DFT (PBEsol) run on Sr4SnAs in Cmcm finished: lowest optical phonon at the zone centre (negative if imaginary) = -29.06 cm⁻¹
r2SCAN meta-GGA run on TaWGeSi3 in P4mm finished: lattice constant a = 3.266 Å, lattice constant c = 8.064 Å, density = 10.07 g/cm³, mean distance to the nearest neighbour = 2.640 Å, mean distance from W to its 10 nearest neighbours = 2.670 Å
DFT (PBEsol) run on In6AlAs6Sb in R3m, at 1 gigapascals (remark: without LO-TO splitting) finished: highest zone-center phonon frequency = 350 cm-1
DFT (PBEsol) run on Rh4Ni in I4/m finished: density of states within about 0.2 eV of the Fermi level = 1.494 states/eV per atom
HSE06 hybrid DFT run on Ge2Nb2O7 in C2/m finished: calculated smallest direct gap = 2.904 eV
MACE-MPA-0 (machine-learned potential) run on CoCu2Ni in C2/m finished: volume = 11.4 Å³/atom
optPBE-vdW run on FeB-type hafnium monosilicide, +1.12% [010]/[100] shear strain finished: density of states within about 0.2 eV of the Fermi level = 0.227 states/eV per atom, energy relative to the unstrained cell = 0.943 meV/atom, shear stress = 1.565 GPa
r2SCAN meta-GGA run on Cs2Au2HfSe3S in P1 finished: density = 6.695 g/cm³, mean distance to the nearest neighbour = 2.752 Å, lattice constant a = 6.171 Å, lattice constant b = 6.182 Å, lattice constant c = 7.832 Å, mean distance from the Au site to its 4 nearest neighbours = 2.644 Å
PET-OMAD-S (machine-learned potential) run on NbTi2Mo5 in I4/mmm finished: volume = 15.5 Å³/atom
DFT (PBEsol) run on La3Y3Li3Mg2Al in Imm2 finished: formation energy = -0.04 eV/atom
r2SCAN meta-GGA run on ZrMo3C2N2 in Pmmm, at the lattice parameters of ZrNb3C2N2 finished: mean distance to the nearest neighbour = 2.215 Å, mean distance from the Mo site to its 6 nearest neighbours = 2.241 Å
r2SCAN meta-GGA run on D019 WCo3, +3% equibiaxial strain in (10-10), other strain components zero finished: net magnetic moment = 0.50 μB/atom
PET-OMat-S (machine-learned potential) run on HfMnRuRh in F-43m finished: bulk modulus = 173 GPa
DFT (PBEsol) run on NaLi3Be2S4 in Cm finished: hole mass (harmonic mean over directions) = 0.937 m_e, shear modulus (Hill average) = 11.12 GPa, Young's modulus (Hill average) = 30.81 GPa, highest zone-centre vibration of the computed cell = 599.1 cm⁻¹, energy of mixing from Na2BeS2 and Li2BeS2 in the Ibam structure = 16.99 meV/atom, Poisson's ratio (Hill average) = 0.386
r2SCAN meta-GGA run on ZrTi4VN6 in R3 finished: density = 5.916 g/cm³, mean distance to the nearest neighbour = 2.098 Å, lattice constant a = 5.108 Å, lattice constant c = 15.56 Å, mean distance from the Ti site to its 6 nearest neighbours = 2.132 Å
HSE06 hybrid DFT run on YHfPtPd in F-43m (remark: without LO-TO splitting) finished: highest zone-center phonon frequency = 177 cm-1
HSE06 hybrid DFT run on CdIn2HfO6 in R3, on the lattice of CdIn2GeO6 finished: calculated band gap = 3.84 eV
HSE06 hybrid DFT run on NbW4Mo in C2/m, at 4 gigapascals finished: density of states within about 0.2 eV of the Fermi level = 0.299 states/eV per atom
DD-RSH-CAM run on LaYNb2O8 in I-4 finished: calculated smallest direct gap = 7.063 eV
DFT (PBEsol) run on spinel nickel orthogermanate, at 8 gigapascals (remark: without LO-TO splitting) finished: highest zone-center phonon frequency = 713 cm-1
HSE12 run on Ca2CuS3 in Immm finished: volume = 21.0 Å³/atom
PET-OMat-S (machine-learned potential) run on SrBaAsCl in R3m finished: formation energy = -1.75 eV/atom
DFT (PBEsol) run on Ba2Au2In in Immm finished: density of states within about 0.2 eV of the Fermi level = 0.675 states/eV per atom, shear modulus (Hill average) = 16.54 GPa, Young's modulus (Hill average) = 44.11 GPa, Drude plasma energy (mean over directions) = 3.917 eV, resistivity times mean free path, ρλ (mean over directions) = 16.86 10⁻¹⁶ Ω m², Poisson's ratio (Hill average) = 0.333
rSCAN run on PdAg in Pm-3m finished: mean Fermi velocity = 5.576 10⁵ m/s